First-principles data

amorphous SiO2 surface with 4.1 fluorine atoms per square nanometer, etch step (*O)2SiF2 + CF3(g) → (*O)SiF2• + *OCF3 (CF3• breaking the Si-O back bond, from the O side), site with one Si initially coordinated to two F (1.56, 1.58 Å) and two O (1.60, 1.61 Å), cleavage of its 1.61 Å bond, 1.45 nm² surface cell by r²SCAN+rVV10 (remark: not checked against measurements; one patch of a glass that a learned potential made; one site of one small amorphous model; the surface is metastable, as it has a lower form) -> adsorption energy before reaction (negative if bound) -0.32 eV, reaction energy (from the separated reactants to the product) 1.66 eV, reaction energy (from the separated reactants to the product, at the best site found) 1.38 eV